Computed values

We ran PBE on Ga9Ni3Y2 (space group Cmcm) and found that its max. atomic spin moment ms is 0.000 μB.